## Sb3AlN3P (space group P3m1)
r2SCAN results
remark: without LO-TO splitting
maximum zone-center phonon frequency (no LO-TO splitting): 646 cm^-1

## TaMoSe2Te2 (space group P3m1), -1.6% biaxial strain in the (0001) plane
HSE06 results
density of states within about 0.2 eV of the Fermi energy: 0.384 states/eV per atom